DFT results

WMoPt3Al7 [No. 149]
functional: rev-vdW-DF2
remark: doubtful: it includes the strain energy of another functional's geometry
formation energy: -0.4 eV/atom

TaNbCN [No. 156], neutral N self-interstitial (N_i), 36-atom cell
functional: PBEsol
density of states within about 0.4 eV of the Fermi level: 0.397 states/eV per atom

Li2TaNbO6(11-20) surface [No. 148], 10.3 Å film
functional: PBEsol
mean distance to the nearest neighbour: 1.891 Å
distance between the film's outermost nuclei: 9.755 Å
shortest distance between two atoms: 1.769 Å

lanthanum aluminate(100) surface [No. 140], 10.8 Å film
functional: LDA
remark: doubtful: it includes the strain energy of another functional's geometry
surface energy: 1.6 J/m2

Pd2InAs(100) surface [No. 31], 5.3 Å film
functional: PET-MAD-S 1.6 (machine-learned potential)
surface energy: 1.1 J/m2

ZrV2H4 [No. 88]
functional: BLYP
density of states within about 0.4 eV of the Fermi level: 0.542 states/eV per atom

HfTiN2 [No. 129]
functional: PET-OMAD-S (machine-learned potential)
remark: without LO-TO splitting
highest zone-center phonon frequency: 625 cm-1

KTaO3 [R-3]
functional: r2SCAN
calculated band gap: 5.0 eV
lab value: KTaO3 (Pm-3m): band gap = 3.4 eV

hexagonal tungsten disilicide(0001) surface, 8.8 Å film
functional: r2SCAN
remark: doubtful
work function: 4.2 eV
lab value: WSi2 (I4/mmm): work function = 4.7 eV (300 K)

lithium antimonate(11-20) surface [No. 148], 7.8 Å film
functional: r2SCAN
electron affinity: 4.9 eV

La2ScAlO6(11-20) surface [No. 148], 11.2 Å film
functional: PBE
mean distance to the nearest neighbour: 2.019 Å
distance between the film's outermost nuclei: 10.38 Å
shortest distance between two atoms: 1.833 Å

Ca3SiN [No. 221]
functional: LAK
density of states within about 0.4 eV of the Fermi level: 0.672 states/eV per atom

CdBiS2Br(100) surface [No. 12], 19.9 Å film
functional: HSE06@PBE
calculated band gap: 1.7 eV

Mn2Fe3(100) surface [No. 12], 10.4 Å film
functional: PBEsol
remark: doubtful
density of states within about 0.2 eV of the Fermi level: 1.604 states/eV per atom

Ti5Nb2N7 [No. 12], neutral N-site vacancy (VN) (site 4 of 4), 42-atom cell, from the pure elements
functional: r2SCAN
remark: doubtful: it includes the strain energy of another functional's geometry
formation energy: 2.6 eV

Si3C2Ge [I-4m2], (100) surface, 8.2 Å film
functional: PBE
work function: 4.6 eV